Compound  Space group  System  Theory  Remark  Computed VBM–CBM gap [eV]  experiment
Al₆RhRu₅  No. 65  -  r²SCAN  -  0.00  -
silica  No. 9  +3% [010]/[001] shear strain  DD-RSH-CAM  -  10.87  unstrained SiO2 (amorphous, fused silica): band gap 9.0 eV (298 K)
Ta₃Ba₄NaO₁₂  No. 229  -  HSE06  -  4.69  -
B2Al4As5P  P3m1  -  evGW0@r2SCAN  -  1.26  -
SnZn₂PbS₄  No. 47  using the PbCd₂SnS₄ cell parameters  PBEsol  -  0.00  -
Fe3B  I-42m  -2.4% biaxial strain in the (100) plane  PBEsol+DMFT  -  0.00  -
rock-salt yttrium nitride  No. 225  +3.38% [001]/[110] shear strain  DSH  -  1.10  unstrained YN (Fm-3m): band gap 1.5 eV
Ge₃Bi₂Te₆  No. 160  pressurized to 0.5 GPa  LAK  -  0.00  Ge3Bi2Te6 (R-3m) at ambient pressure: band gap 0.24 eV (0 K)
Ag4SiGeS6  Cm  at 6 GPa  MS1  -  1.29  -
Ta3W2Nb3  Imm2  -  MVS  -  0.00  -
VCrRbCl₆  No. 163  (0001) biaxial strain, ε = +1%  HSE06  -  2.06  -
Al₂Co₃Ta  No. 123  -  PBEsol+DMFT  -  0.00  -
PtAl4Ga  P4/mmm  -  PBEsol  -  0.00  -
arsenic  No. 221  -  r2SCAN+rVV10  -  0.00  As (amorphous): band gap 1.18 eV (300 K)
PtTi₄S₁₀  No. 12  (001) biaxial strain, ε = +2%  rev-vdW-DF2  doubtful: the gap is so narrow that the bands may be crossed or inverted  0.08  -
ScPS₂Se₂  No. 1  -  GW (G0W0 from r2SCAN)  -  2.20  -
PbSnBe₂As₄  No. 82  pressurized to 3 GPa  r²SCAN  -  0.15  -
C5H3Br2N  Fmm2  -  GW (G0W0 from r2SCAN)  -  5.95  -
PbSnBeMgP₄  No. 82  -  evGW0@r2SCAN  -  1.22  -
MgIn2SnAs4  Fmm2  -  HSE06  -  0.90  -
SnCd₂GeP₃As  No. 8  -  HSE06  -  0.36  -
Sr3PbS4  P4/mmm  on the lattice of Sr3CaS4  GW (G0W0 from r2SCAN)  -  2.21  -
C₂MgN₂Se₂  No. 14  pressurized to 1.5 GPa  r2SCAN+D3(BJ)  -  3.29  -
Ir₃ZrY₂  No. 123  (001) biaxial strain, ε = -2%  BLYP  -  0.00  -